Simulation summary

Crystal & Space group & Case & Theory & Wavenumber of the lowest-lying optical phonon at the Brillouin zone centre (negative if imaginary) [cm⁻¹] \\
\hline
cubic YSn3 & - & uniaxial [111] strain of -2.4% & PBEsol & 75.88 \\
Cd2ZnS2Se & P3m1 & - & Stillinger-Weber (force field) & 69.85 \\
PbCO4 & I41md & - & MACE-MPA-0 (machine-learned potential) & -80.46 \\
HgZn5SeTe5 & P3m1 & - & PET-MAD-S 1.6 (machine-learned potential) & 21.78 \\
BN (boron nitride) & Fmm2 & biaxially strained by +4.5% in the (010) plane, cell otherwise fixed & rev-vdW-DF2 & 749.5 \\
B1 zinc oxide & - & -0.5% (001) biaxial strain & LDA & 221.5 \\
PbV2SnO6 & Fm-3m & - & PET-OMat-S (machine-learned potential) & -485.9 \\
Pb2AlTaO6 & Fm-3m & lattice parameters set to Ba2AlTaO6 values & PBE & -50.39 \\